compound & space group & functional & theoretical band-gap energy [eV] \\
\hline
monoclinic Sr$_{3}$La(CN$_{2}$)$_{2}$F$_{5}$ & Cm & DFT-HSE06 & 5.42 \\